The reaction C2H5* + H* → C2H6(g) (recombinative desorption) at two bonded surface atoms (Ga-C2H5 and N-H) on otherwise clean (11-20)-oriented GaN surface (periodic surface cell, 1.14 nm²) was studied in r2SCAN+rVV10 (remark: this method missed its lab check on barriers), where its activation barrier equals 2.06 eV and its reverse barrier (from the adsorbed products) equals 1.50 eV. Within DFT-r2SCAN, a suspended (0001)-oriented film, 2.99 nm in thickness, of Ru in P63/mmc (conduction along [11-20] at 300 K, 14 atomic planes thick) (remark: not checked against measurements) is found to have a ballistic conductance per width (Fermi level shifted by -0.2 eV) of 55.7 G₀/nm, a ballistic conductance per width (Fermi level shifted by -0.1 eV) of 55.8 G₀/nm, a ballistic conductance per width (Fermi level shifted by +0.1 eV) of 59.0 G₀/nm and a ballistic conductance per width (Fermi level shifted by +0.2 eV) of 58.8 G₀/nm. Within HSE06 (partly with r2SCAN force constants) + T-matrix and Boltzmann transport, a Sn-on-Ga substitution (Sn_Ga) in cubic GaSb (defect charge +1, conc. 1E20 cm-3, temp. 300 K, relaxation-time approx., w/o free-carrier scattering) (remark: the same calculation in r2SCAN missed its lab check on dopants that give free carriers; the defect's scattering is probably a little low) is found to have a phonon frequency (below which 50% of the heat is carried) of 1.1 THz and a phonon mean free path (below which 50% of the heat is carried) of 640 nm. A neutral Si atom on Ga's site in clean GaN (10-10) facet (periodic surface cell, 1.32 nm²) was studied in HSE06-D3(BJ)//r2SCAN+rVV10 (remark: r2SCAN+rVV10 missed its lab check; the reference has a trapped carrier, so it depends on that one's depth), where its segregation energy from the sixth atomic layer to the top atomic layer (negative if favourable) equals -0.28 eV, its segregation energy from the sixth atomic layer to the second atomic layer (negative if favourable) equals -1.24 eV, its segregation energy from the sixth atomic layer to the third atomic layer (negative if favourable) equals -0.27 eV and its segregation energy from the sixth atomic layer to the fourth atomic layer (negative if favourable) equals -0.37 eV. tricarbonyl(2,3-dimethylbutadiene)ruthenium adsorbed on hydroxylated monoclinic ZrO2(-111), with 4.5 bridging OH per nm² (not dissociated, surface concentration 0.75E14 cm-2) was studied in RPBE-D3//r2SCAN+rVV10 (remark: not checked against measurements), where its adsorption energy (negative if bound) equals -0.87 eV. Be_B at the ISF on the (111) plane in BN in F-43m (net charge -1 e) was studied in PBEsol on r2SCAN geometries (remark: not checked against measurements), where its segregation energy (on the site nearest the fault plane, negative if bound, from the side of the polar fault on which the guest's energy is lower) equals -0.048 eV. A Ga atom (neighbours O at 1.81, 1.86, 1.88 and 1.96 Å; nearest metal Ga at 3.17 Å; 2.65 Å from the defect) at interstitial H (charge +1; as a hydroxyl; nearest metals Ga at 2.3 Å, Ga at 2.6 Å, Ga at 2.7 Å, Ga at 2.8 Å and Ga at 2.9 Å) in Ga2O3 (amorphous) was studied in DFT-r2SCAN (remark: not checked against measurements; a learned potential made the glass; includes a lasting rearrangement of the glass; without the cell's charged background, about 0.2 eV higher per unit of positive charge; with the core hole its sign may differ), where its initial-state Ga 1s binding-energy shift (relative to its element's mean in the defect-free film) equals 0.71 eV and its initial-state Ga 1s binding-energy shift (relative to the same atom without the defect) equals 0.50 eV. Within RPBE ΔSCF on r2SCAN+rVV10 geometries, a surface Si atom (bonded to 4 Ti and 3 Si, and to Ge of the adsorbate; 0.1 Å below the adsorbate-free surface's top heavy atom; one of 2 alike) beside intact adsorbed GeH4 on bare C54-TiSi2(001) (coverage 0.64 per nm²) (remark: its lab check passed, but had no case like this; the thin slab distorts; the surface is metastable, as it has a lower form; partly dissociated, with a bond stretched by over 18%; at best metastable, as a reacted form is lower) is found to have a core-level Si 2p3/2 binding energy (from the Fermi level, calibrated to one measured line) of 99.18 eV and a core-level Si 2p3/2 binding-energy shift (relative to the substrate's own line) of 0.10 eV. Within r2SCAN with semicore states, an O atom (bonded to 1 Ga and 3 Zn at 1.85 to 2.05 Å) in amorphous InGaZnO4 (cooled at 3 K/ps) (defect-free, quenched sample 1) (remark: such values missed their lab check; a learned potential made the glass) is found to have a quadrupole coupling C_Q of ¹⁷O of 2.22 MHz. polar orthorhombic (Pca21) ZrO2 with Si on 3.12% of the cation sites and uncompensated vacancies on 3.12% of the O sites (stress-free, one quasi-random Zr31SiO62 cell, uniform polarization reversal with oxygen crossing the cation planes, through Pbcm) was studied in r2SCAN+rVV10 (remark: not checked against measurements), where its switching barrier equals 127.3 meV per formula unit, its energy of the reversed state relative to the start, with the dopants left in place equals 17.0 meV per formula unit and its spontaneous polarization (half the charge switched along c) equals 70.6 μC/cm². Within LAK on r2SCAN geometries, an O atom (bonded to 2 In and 2 Zn; 3.30 Å from the defect) at interstitial H (charge +1; as a hydroxyl; nearest metals Zn at 2.4 Å, Zn at 2.5 Å, Zn at 2.5 Å, Zn at 2.5 Å and In at 2.6 Å) in amorphous indium-zinc oxide (1:3 In:Zn) (remark: such values missed their lab check; a learned potential made the glass; the sign means little, as η is near 1) is found to have a quadrupole coupling C_Q of ¹⁷O of 2.64 MHz. Within DFT-HSE06, a Ga-on-Al substitution (Ga_Al) in corundum (Al2O3) (charge -1, spin 1/2, about C3 symmetry, nucleus: O with 3 Al at 1.80 to 1.91 Å and 1 Ga at 2.00 Å, 2.0 Å from the atom with the most spin, mean of 3 alike) (remark: this charge is never the stable one) is found to have a principal ¹⁷O hyperfine value (smallest in size) of -151 MHz, a principal ¹⁷O hyperfine value (middle in size) of -151 MHz, a principal ¹⁷O hyperfine value (largest in size) of -200 MHz and a core-polarization part of the isotropic ¹⁷O hyperfine coupling of 10.7 MHz. A F–N defect pair (F_O–N_O) in bixbyite In2O3 (charge +1, spin 1/2, about C1 symmetry, nucleus: In with 5 O at 2.09 to 2.21 Å and 1 N at 2.54 Å, 2.54 Å from the atom with the most spin) was studied in DFT-HSE06 (remark: the isotropic part lacks core polarization), where its principal ¹¹⁵In hyperfine value (smallest in size) equals -166 MHz, its principal ¹¹⁵In hyperfine value (middle in size) equals -203 MHz and its principal ¹¹⁵In hyperfine value (largest in size) equals -205 MHz. single Pt atom on freestanding 1H-MoS2 monolayer with two adjacent S vacancies in the top S layer (initial adsorption site, atom arriving from below) was studied in r2SCAN+rVV10, where its Bader charge of Pt equals 0.10 e, its Hirshfeld moment of Pt equals 0.00 μB, its net spin moment equals 0 μB, its shortest Pt-S distance equals 2.24 Å and its shortest Pt-Mo distance equals 2.65 Å. gaseous [Al(NMe2)3]2 (name: tris(dimethylamido)aluminium dimer) was studied in ωB97M-V//ωB97X-D3(BJ), where its N 2p share of the orbital emptied by vertical ionization equals 75 %, its H 1s share of the orbital emptied by vertical ionization equals 18 % and its root-mean-square radius of the orbital emptied by vertical ionization equals 1.6 Å. the dissociation of adsorbed CH3NH2 into adsorbed CH3NH and H on the Hf/N-terminated HfN(100) surface was studied in RPBE//rev-vdW-DF2 (remark: not checked against measurements; the program warned about an electronic state), where its reaction energy (each species adsorbed separately) equals -0.39 eV. A full inhibitor layer of imidazole (bound by imidazole → imidazole*) on a-SiO2 with a surface OH coverage of 4.1 per nm² (supercell area 1.45 nm², surface density 4.8 molecules per nm²) was studied in r2SCAN+rVV10 (remark: one patch of a glass that a learned potential made; the slab has a lower form; this layer may not form), where its diameter of the widest opening once the most weakly held molecule is removed equals 4.2 Å. the SH⁺ + AlH2 + 2e⁻ fragmentation channel of gas-phase AlH2(SH) under electron impact was studied in B2GP-PLYP-D3(BJ)//ωB97X-D3(BJ) (remark: not checked against measurements), where its thermochemical threshold energy at 0 K equals 14.36 eV. one H2O molecule on free-standing monolayer 1H-WS2 with two S vacancies, one in each face and as close as they can be (dissociated and chemisorbed) was studied in r2SCAN+rVV10 (remark: one such state, which may not be the lowest), where its distance of its centre of mass from the sheet's mid-plane equals 1.17 Å, its lateral distance of its centre of mass from the defect's centre equals 0.03 Å, its Bader charge of the molecule's atoms together equals -0.96 e, its shortest distance from the molecule's O to the sheet's W equals 2.14 Å, its shortest distance from the molecule's H to the sheet's W equals 1.82 Å and its longest O-H distance between the molecule's formerly bonded atoms equals 2.254 Å. Within rev-vdW-DF2//r2SCAN+rVV10, the reaction N-H* + ZrCp(NMe2)3 → N-Zr(C5H5)(NMe2)2* + HNMe2 (ZrCp(NMe2)3 = (cyclopentadienyl)tris(dimethylamido)zirconium) on amorphous Si3N4 film surface with NH2 and NH site densities of 4.3 and 4.3 nm⁻², respectively (simulation cell cross-section 1.16 nm²) (remark: not checked against measurements; its edge-sharing tetrahedra may be unusually reactive; one patch of a glass that a learned potential made; the slab has a lower form) is found to have a reaction energy (from the separated reactants to the adsorbed products) of -0.87 eV, a reaction energy (from the separated reactants to the separated products) of -0.72 eV and a desorption energy of the gaseous product of 0.16 eV. wurtzite-type GaN with zinc substituted on 8.33% and hafnium on 8.33% of the cation sites (zero external stress, random alloy modelled by one Ga40Zn4Hf4N48 SQS) was studied in DFT (LDA) (remark: not checked against measurements), where its electromechanical coupling kt² equals 3.8 %. A Ga–In defect pair (Ga_Si–In_Si) in Si-I (charge -1, spin 1/2, about C3v symmetry, nucleus: Ga with 3 Si at 2.36 to 2.37 Å and 1 In at 2.68 Å, part of the defect and with the most spin) was studied in DFT-HSE06, where its net spin on the atom (in its Voronoi cell) equals 0.282 electrons, its net s spin on the atom (in its PAW sphere) equals 0.007 electrons, its net p spin on the atom (in its PAW sphere) equals 0.214 electrons and its net d spin on the atom (in its PAW sphere) equals 0.010 electrons. the breaking of the Si-Si bond in SiH2-SiH2 by HF2⁻ in water (amorphous silicon modeled as the ring SiH2(SiH2)4) (plus 3 explicit H2O, etchant conc. 1 M, proceeding associatively) was studied in B3LYP-D4/C-PCM (remark: this method missed its lab check; rough, as its top isn't a saddle), where its Gibbs energy rise at 25 °C (between the two points that set ωB97M-V's barrier) equals 105.2 kJ/mol. atomic B adlayer on Ni(111) (cell cross-section 0.85 nm^2) was studied in rev-vdW-DF2 (remark: the surface itself rearranges), where its work function (7.1 per nm²) equals 4.89 eV and its mean Bader charge per adsorbate (7.1 per nm²) equals -0.08 e. the gas-phase dissociation Zr(NH2)3(NMe2) → Zr(NH2)3 + NMe2 was studied in ωB97M-V//ωB97X-D3(BJ) (remark: not checked against measurements), where its bond dissociation energy at 0 K equals 3.73 eV. polar orthorhombic (Pca21) HfO2 with Zr on 75% of the cation sites (stress-free, one quasi-random Zr24Hf8O64 cell, uniform polarization reversal with the polar and spacer layers swapping roles) was studied in r2SCAN+rVV10 (remark: another path to the same state is lower), where its volume per cation site (at the transition state) equals 36.08 Å³ and its theoretical band gap (at the transition state) equals 5.2 eV. A substitutional F dopant (F_C) in cubic diamond (C) (charge -1, spin 1, about C3v symmetry, nucleus: C with 4 C at 1.53 to 1.55 Å, 2.34 Å from the atom with the most spin, mean of 6 alike) was studied in DFT-HSE06, where its isotropic ¹³C hyperfine coupling a equals 14.4 MHz, its axial ¹³C hyperfine coupling b (A∥ = a + 2b) equals 1.57 MHz, its net spin on the atom (in its Voronoi cell) equals 0.025 electrons, its net s spin on the atom (in its PAW sphere) equals 0.004 electrons and its net p spin on the atom (in its PAW sphere) equals 0.014 electrons. Within ωB97M-V//ωB97X-D3(BJ), removal of one neutral iodine atom from gaseous GeFI2⁻ to leave GeFI⁻ (remark: not checked against measurements) is found to have a dissociation energy at 0 K of 3.14 eV. Within r2SCAN+rVV10, In adatom on a free-standing GaS monolayer containing a single top-layer S vacancy (transition state for permeation through the layer) is found to have a height above the sheet's mid-plane of -0.12 Å, a Bader charge of In of 0.57 e, a Hirshfeld moment of In of 0.10 μB, a net spin moment of 1 μB, a shortest In-S distance of 2.51 Å and a shortest In-Ga distance of 2.53 Å. The reaction Mo(PhEt)2 → Mo(PhEt)* + PhEt* (Mo(PhEt)2 = bis(ethylbenzene)molybdenum) at a full inhibitor layer of butylphosphonic acid (bound by BuPO3H2 → PC4H10O3* + ½ H2; 5.9 per nm²) on clean molybdenum (110) surface (supercell area 1.54 nm², p_gas = 10 Pa) was studied in transition-state theory on r2SCAN+rVV10 (remark: not checked against measurements; a structure isn't fully relaxed; a surface atom is drawn up, over an unknown barrier; from a constrained structure, not a true saddle; its electronic state is in doubt; the final products' energy is unknown; with estimated vibrations), where its log10 of the net rate per site in s⁻¹, ignoring competing reactions (150 °C) equals -100.9, its log10 of the net rate per site in s⁻¹, ignoring competing reactions (250 °C) equals -81.8 and its log10 of the net rate per site in s⁻¹, ignoring competing reactions (350 °C) equals -68.8. Within DFT-HSE06, a Si dangling bond (backed by three Si, a model of the Pb1 centre) with added O near the interface of Si4O5N2 on Si(001) (1.1 Å into the Si from interface 2) (remark: one site in one model; a lower structure may be missing; the passivant also bonds to other atoms; a nearby site is lower; a lower state of another sort isn't counted; includes a wider rearrangement of the stack; this method missed its lab check) is found to have a transition level above valence band of Si (+1/-1) of 0.06 eV. Si–O bond cleavage in Si(OSiH3)F2-OSiH3 (a cluster model of SiO2) by HF in aqueous solution (1 further explicit water, etchant at 1 mol/L, associative path) was studied in LC-ωPBE-D3(BJ)/SMD//B3LYP-D4 (remark: this method missed its lab check), where its Gibbs energy of the reactant complex relative to the separated reactants (25 °C) equals 26.5 kJ/mol, its Gibbs energy of the first intermediate relative to the separated reactants (adduct, 25 °C) equals 51.6 kJ/mol, its Gibbs energy of the second transition state relative to the separated reactants (H transfer, 25 °C) equals 53.6 kJ/mol, its Gibbs energy of the second intermediate relative to the separated reactants (adduct, 25 °C) equals 35.6 kJ/mol, its Gibbs energy of the third transition state relative to the separated reactants (Si-O breaks, 25 °C) equals 43.7 kJ/mol and its Gibbs energy of the product complex relative to the separated reactants (25 °C) equals 37.0 kJ/mol.